DFT results

Ca2Pb3Ga3 (P-4m2)
functional: PET-MAD-S 1.6 (machine-learned potential)
volume: 25 Å³ per atom